[r²SCAN+rVV10] Si(110) covered with hydrogen except at the reacting site, band of the Si-H stretch of SiH bonded to three Si (one mode per cell) beside the reacting site before the step SiH3CH3(g) → SiH2CH3* + H* (at two bonded surface atoms (bare Si and bare Si)), in-plane cell area of 1.3 nm²: mean length of the stretching bonds = 1.493 Å, Cartesian force constant between the bond's two atoms (along the bond) = 16.0 eV/Å²
[r2SCAN] MoP (P-6m2, no. 187), In diffusion via vacancies, substitutional on the Mo site, paired with V_Mo (remark: not checked against measurements; a structure wasn't relaxed in its final electronic state; a saddle isn't fully relaxed; activation energies built on it missed their lab check): migration barrier (within the (001) plane) = 3.92 eV, upper bound on the migration barrier (in all three dimensions) = 4.89 eV, top of the highest hop in which the guest moves (above the lowest guest-vacancy pair) = 0.56 eV
[r²SCAN on r²SCAN+rVV10 geometries] hydroxylated monoclinic HfO2(-111), with 2.3 terminal OH and 2.3 bridging OH per nm², N atom (in C9H17N2Zr; bonded to 2 C and Zr, and to Hf of the surface; one of 2 alike) of the adsorbed product of the step O-H* + ZrCp(NMe2)3 → O-Zr(C5H5)(NMe2)2* + HNMe2, coverage 0.76 per nm² (remark: the product may have lower forms): Bader charge of N (ground state) = -1.30 e, Bader charge of N (with the core hole, counting its charge) = -1.21 e, adsorbate's gain of Bader electrons with the core hole (which overstates the charge transfer) = 0.22, range of the initial-state N 1s shifts over the like atoms (highest less lowest) = 0.08 eV
[HSE06-D3(BJ)//r²SCAN+rVV10 with a ωB97M-V cluster correction] otherwise hydrogen-terminated Ge(001) 2x1 surface, reaction Ga(C2H5)3(g) → Ga(C2H5)2* + C2H5* (dissociative adsorption) at the two atoms of one dimer (bare Ge and bare Ge), A = 2.56 nm² per surface cell (remark: not checked against measurements): adsorption energy before reaction (negative if bound) = -1.00 eV, reaction energy (from the separated reactants to the product) = -2.63 eV
[CCSD(T)//ωB97X-D3(BJ)] gas-phase dissociative electron attachment e⁻ + P(NHMe)3 → P(NHMe)2 + NHMe⁻ (remark: not checked against measurements): thermochemical threshold energy at 0 K = 2.87 eV
[r2SCAN] amorphous In-Zn oxide (In:Zn = 2:1), O atom (bonded to 2 In and 1 Zn; 3.74 Å from the defect) at interstitial H (charge -1; as H on metal; nearest metals Zn at 1.7 Å, In at 2.1 Å, In at 2.2 Å, In at 3.0 Å and In at 3.0 Å) (remark: not checked against measurements; a learned potential made the glass; usually not the lowest form at this charge; without the cell's charged background, about 0.2 eV higher per unit of positive charge; with the core hole its sign may differ): initial-state O 1s binding-energy shift (relative to its element's mean in the defect-free film) = -0.48 eV, initial-state O 1s binding-energy shift (relative to the same atom without the defect) = -0.04 eV
[ωB97M-V/SMD//B3LYP-D4 with no outer waters] aqueous conversion of [Nb(C6H4O2)(C6H5O2)(OH)2(H2O)] (distorted octahedral, singlet, ligand bound by 3 phenolic O, protonated at phenolic O) to [NbO(C6H5O2)2(OH)(H2O)] (octahedral, singlet, ligand bound by 2 phenolic O and 1 phenolic OH, protonated at coordinated phenolic O and phenolic O), balanced by liquid water; ligand, in any protonation state: catecholate (remark: not checked against measurements): standard Gibbs energy change at 25 °C = 6.6 kJ/mol
[r2SCAN] α-SnO, vacancy–H complex (V_Sn–H_i), charge -1, C1 but nearly Cs symmetry, local vibrational mode: the 3rd highest of 3, a bend or wag of H across its bond to O: isotope shift of the harmonic wavenumber (D in place of the defect's H) = -173.7 cm-1, harmonic H/D wavenumber ratio (D in place of the defect's H) = 1.313, isotope shift of the harmonic wavenumber (¹⁸O in place of ¹⁶O at an O 0.97 Å from the defect's H) = -2.6 cm-1